First-principles data

r2SCAN on r2SCAN+rVV10 geometries run on free-standing (001) slab of monoclinic (P21/c) ZrO2 with 8 cation layers, double-sided H2O adsorption, 2 per side per 27 Å² cell (remark: not checked against measurements) finished: formation energy relative to monoclinic P21/c bulk and gas-phase H2O at 0 K = -19.7 meV per cation
one-shot HSE06 on r2SCAN+rVV10 orbitals and geometries run on free-standing HfO2 slab (parent phase: polar orthorhombic Pca21, orientation: (100), cation layers: 6), polar axis ∥ c, double-sided H2O adsorption at 1 per 25 Å² per face (remark: not checked against measurements) finished: formation energy relative to monoclinic P21/c bulk and gas-phase H2O at 0 K = 183.0 meV per cation, relative energy of the parent bulk polymorph, referenced to bulk monoclinic P21/c = 71.9 meV per cation
PBEsol on r2SCAN+rVV10 geometries run on free-standing Hf0.5Zr0.5O2 slab (parent phase: polar orthorhombic Pca21, orientation: (100), cation layers: 8), c-axis polarization, alternating hafnium and zirconium planes, H2O uptake of 2 per 26 Å² per side (remark: not checked against measurements) finished: formation energy relative to monoclinic P21/c bulk and gas-phase H2O at 0 K = 18.8 meV per cation, relative energy of the parent bulk polymorph, referenced to bulk monoclinic P21/c = 55.2 meV per cation